DFT results

an unsupported 6-cation-layer (010) slab cleaved from ferroelectric o-Hf<sub>0.5</sub>Zr<sub>0.5</sub>O<sub>2</sub> (Pca21) (polar axis c, Hf and Zr in alternate planes, 2×1 cell, bare, doped with 2 La for Hf and 1 O vacancy per 53 Å² cell, dopants in the outermost cation layer) was studied in one-shot HSE06 on r2SCAN+rVV10 orbitals and geometries (remark: not checked against measurements; includes a lasting rearrangement of the host; the k-mesh can miss a band edge), where its vacuum level on the side nearer the dopants minus the valence band edge energy equals 6.63 eV, its ionisation energy of the far face equals 8.84 eV, its electron affinity E<sub>ea</sub> of the film face nearer the dopant atoms equals 1.39 eV, its electron affinity of the far surface equals 3.60 eV and its theoretical band gap (counting any surface states) equals 5.2 eV.

Within transition-state theory on r2SCAN+rVV10, a single Hf adatom on the W(110) surface (remark: this method missed its lab check on barriers) is found to have a per-path rate constant for hopping in the lowest-barrier direction at 25 °C of 1500 s⁻¹, a per-path rate constant for hopping in the lowest-barrier direction at 100 °C of 96000 s⁻¹, a per-path rate constant for hopping in the lowest-barrier direction at 250 °C of 1.1e+07 s⁻¹ and a per-path rate constant for hopping in the lowest-barrier direction at 400 °C of 1.4e+08 s⁻¹.

the gas-phase insertion MoH2(EtCp)2 + SiF2 → MoH(SiHF2)(EtCp)2 was studied in ωB97X-D3(BJ), where its S(products) − S(reactants) at 298 K and 1 bar equals -189.4 J/(mol K) and its reaction zero-point energy change ΔE<sub>ZPE</sub> equals 11.0 kJ/mol.

The reaction Si-Si + HCl → Si-Cl + H-Si of one molecule with one Si-Si bond in amorphous SiOₓ with x = 1.5 (modelled as Si44O66) (at one 2.33 Å bond picked as typical, with the attacked Si bonded to 3 O and 1 Si, and the leaving Si to 1 O and 3 Si at angles of 104°, 108° and 114° to the bond) was studied in r2SCAN+rVV10 (remark: not checked against measurements; the glass is a bond-switching model), where its initial-state energy (molecule next to the bond) referenced to the free gas and the bare glass equals -0.23 eV.

H_i in the interfacial region of SiO<sub>2</sub> on Ge(001) (1.0 Å deep in the amorphous SiO<sub>2</sub> measured from interface #2, number of O bonds 1 for charge +1 e and 1 for charge -1 e) was studied in DFT-HSE06 (remark: one site in one model; includes a wider rearrangement of the stack; the H stays a proton, with its electrons on the stack's own atoms; this method missed its lab check), where its defect level (0/-1) above E<sub>V</sub> of germanium equals 0.57 eV, its trap depth below the Ge conduction band, 0/-1 transition equals 0.10 eV, its E<sub>t</sub> − E<sub>v</sub> (0/-1), a-SiO<sub>2</sub> equals 4.30 eV and its separation between the amorphous SiO<sub>2</sub> conduction-band edge and the 0/-1 trap level, E<sub>C</sub> − E<sub>t</sub> equals 3.17 eV.

The band of the bend of OH bonded to Si (mixed with the Si-O stretch of OH bonded to Si; motion of the slab's own bonds; 3 modes per cell) at the reacting site after the step O-SiMe3* + AlMe3 → O-AlMe2* + SiMe4 (earlier: SiMe3(NMe2) binds at O-H and loses NMe2 as HNMe2) on hydroxylated α-cristobalite SiO<sub>2</sub>(101) (single silanols, 4.9 OH/nm²) (1.6 nm² surface cell) was studied in r2SCAN+rVV10 (remark: such values missed their lab check in r2SCAN+rVV10; the product may have lower forms), where its harmonic frequency ω of the band's lowest-frequency mode equals 879 cm⁻¹, its highest harmonic normal-mode frequency within the band equals 905 cm⁻¹, its harmonic vibrational wavenumber for light polarised along the surface normal equals 898 cm⁻¹ and its harmonic wavenumber for an electric field parallel to the surface equals 891 cm⁻¹.

Within DFT-HSE06, a Ge-on-Al substitution adjacent to a Be-on-Al substitution in wurtzite AlN (space group P6<sub>3</sub>mc) (charge -1, spin 1/2, about Cs symmetry, nucleus: N with 3 Al at 1.86 to 1.89 Å and 1 Ge at 2.00 Å, 2.0 Å from the atom with the most spin, mean of 2 alike) (remark: this charge is never the stable one) is found to have a smallest-magnitude principal value of the ¹⁴N hyperfine tensor of 73.3 MHz, a principal component of A(¹⁴N) with the second-largest magnitude of 73.5 MHz, an A(¹⁴N) principal value (largest in magnitude) of 91.6 MHz and a core polarisation term of the ¹⁴N isotropic HFCC of -4.76 MHz.

tetragonal (P42/nmc) Hf0.5Zr0.5O2 with Y on 6.25% of the cation sites and Cl on 3.12% of the anion sites (stress-free, one quasi-random Hf15Zr15Y2O62Cl2 cell) was studied in DFT (LDA) (remark: not checked against measurements; the tetragonal cell is distorted, and is tetragonal only on average), where its smallest pseudocubic lattice constant equals 5.078 Å, its median of the three pseudocubic lattice parameters equals 5.082 Å and its longest cell edge in the pseudocubic setting equals 5.184 Å.